Calculated properties

CaAuSb, (10-10) film, about 8 Å thick
functional: HSE06
remark: doubtful: this k-mesh is coarse for a metal
electron affinity: 3.9 eV

Hg2ZnTe3 (I-4m2), P substituting for Te (next to 4 Hg), 1 in 15
functional: LDA
remark: doubtful: it includes the strain energy of another functional's geometry
substitution energy: 0.9 eV